Calculated properties

Calculations on an O atom (bonded to O and 2 Hf of the surface) of adsorbed atomic O on a-HfO2 (6.7 F/nm²) (surface coverage 0.84 nm⁻²) with r²SCAN ΔSCF on r²SCAN+rVV10 geometries (remark: its lab check passed, but had no case like this; one small patch, and a learned potential made the glass; the surface is metastable, as it has a lower form; a bond of the surface opens) yield a ΔBE_initial(O 1s) vs. substrate peak of 1.77 eV.

With r²SCAN ΔSCF on r²SCAN+rVV10 geometries, we obtain for an O atom (in C4H10AlO3; bonded to O and C; accepting an H bond from O) of the adsorbed product of the step O-AlEt2* + O3 → O-AlEt(CH2CH2-OOOH)* (earlier: AlEt3 monomer binds at O-H and loses Et as C2H6) on hydroxylated α-Al2O3(0001), with 15.3 bridging OH per nm² (coverage 0.73 per nm²) (remark: not checked against measurements; the product may have lower forms) an O 1s core-level shift in the initial-state approximation (referenced to O bonded to O in gas-phase O3) of -1.82 eV.

With r²SCAN ΔSCF on r²SCAN+rVV10 geometries, we obtain for an O atom (in C4H13N2OZr; bonded to H and Zr; accepting an H bond from O) of the adsorbed product of the step O-Zr(NMe2)3* + H2O → O-Zr(NMe2)2(OH)* + HNMe2 (earlier: Zr(NMe2)4 binds at O-H and loses NMe2 as HNMe2) on hydroxylated hexagonal La2O3(0001), with 10.0 OH per nm² (coverage 0.83 per nm²) (remark: not checked against measurements; one of several forms of this termination; the surface is metastable, as it has a lower form; the product may have lower forms) an initial-state part of BE(O 1s) − BE(1s of O bonded to 2 H in H2O gas) of -2.57 eV.

Calculations on a surface O atom (bonded to Mo of the adsorbate; 4.5 Å above the adsorbate-free surface's top heavy atom) beside reacted MoF6 (split into F5MoO (with O from the slab, on Zn) and F (on Zn)) on bare (10-10) facet of hexagonal wurtzite ZnO (surface coverage 0.75 nm⁻²) with r²SCAN ΔSCF on r²SCAN+rVV10 geometries (remark: its lab check passed, but had no case like this; other products may be lower) yield a ΔBE_initial(O 1s) vs. substrate peak of 1.34 eV.

With r²SCAN ΔSCF on r²SCAN+rVV10 geometries, we obtain for an O atom (in HO2; bonded to O, and to 2 In of the surface) of the adsorbed product of the step OH* + H2O2 → OOH* + H2O on hydroxylated bixbyite In2O3(111) substrate with 3.4 × 10¹⁴ bridging OH groups/cm² (surface coverage 0.56 nm⁻²) (remark: not checked against measurements; the product may have lower forms) an initial-state O 1s core-level shift vs. O bonded to H and O in gas-phase H2O2 of -1.30 eV.

Calculations on an O atom (bonded to 2 Hf at 1.95 to 1.99 Å with an angle of 108°; 4.0 Å from the defect's centre; 0.8 Å into the amorphous HfO2 from the interface) at a Se vacancy with added 2 H (charge -1; spin moment 1 μB; 2.0 Å into the monolayer WSe2 from the interface) in a stack of single-layer WSe2 with an amorphous HfO2 overlayer with PBEsol ΔSCF on HSE06+D3(BJ) geometries (remark: atoms' shifts narrowly missed their lab check; one small model of the interface) yield an initial-state component of the O 1s binding-energy shift, referenced to the average peak position inside the pristine a-HfO2 of -0.43 eV and an O 1s binding energy shift arising from final-state effects, relative to the average line inside the amorphous HfO2 in the absence of the defect of -0.19 eV.

Calculations on an O atom (bonded to O and Si of the surface) of reacted atomic O (turned into HO2 (with OH from the slab, on Si)) on α-quartz SiO2(10-10) with 7.6 vicinal OH/nm² (surface coverage 0.76 nm⁻²) with r²SCAN ΔSCF on r²SCAN+rVV10 geometries (remark: not checked against measurements; other products may be lower) yield an initial-state part of BE(O 1s) − BE(1s of O bonded to 2 H in H2O gas) of 1.98 eV.

Calculations on an O atom (in Cl2MoO2; bonded to Mo, and to Si of the surface) of reacted MoO2Cl2 (turned into BrCl2MoO2 (with Br from the slab, on Si)) on Br-covered Si(100)-p(2×1) with all dimers doubly occupied (one Br per dimer Si) (surface coverage 0.85 nm⁻²) with r²SCAN ΔSCF on r²SCAN+rVV10 geometries (remark: not checked against measurements; other products may be lower) yield an initial-state component of the O 1s binding energy shift with respect to O bound to Mo in gaseous MoO2Cl2 of -0.09 eV.

Calculations on a Hf vacancy defect neighboring Ti on the Hf site (v_{Hf}–Ti_{Hf}) in HfSiO4 in I41/amd, tetragonal (charge 0, atom: O with 1 O at 1.49 Å and 1 Si at 1.70 Å, 1.9 Å from the defect) with r²SCAN ΔSCF (remark: such values missed their lab check) yield an initial-state term of ΔE_B(O 1s) (defective minus perfect crystal) of 1.94 eV.